Computed values

crystal, system, functional, remark, mean cation–N bond length for 3-coordinate N on the higher-vacuum-level side [Å], average Bader charge of 3-fold cation-coordinated nitrogen at the higher-vacuum-level surface [e], mean cation–O bond length for 2-coordinate O on the higher-vacuum-level side [Å], average Bader charge of 2-fold cation-coordinated oxygen at the higher-vacuum-level surface [e]
unsupported (001) slab of rutile TiO₂ (space group P42/mnm) containing 10 cation layers, "2×2, N-substituted faces, 2 × (2 N in place of 3 O) on each side per 84 Å² cell", r2SCAN+rVV10, not checked against measurements, 1.97, -1.41, 1.94, -1.24